{"compound": "Mg₄TeSe₂S(1 0 0)", "space_group": "P4̄m2", "method": "r2SCAN", "surface energy σ [J/m²]": 0.50}
{"compound": "C₂Te₂F₆(1 1 1)", "space_group": "P2₁/c", "method": "r2SCAN+D4", "surface energy σ [J/m²]": 0.08}
{"compound": "MgTa₃Ru₄(0 0 1)", "space_group": "Pmmm", "method": "r2SCAN", "surface energy σ [J/m²]": 2.12}
{"compound": "Mg2FePtO6", "space_group": "R3", "system": "(10-17) surface", "method": "r2SCAN", "surface energy σ [J/m²]": 1.21}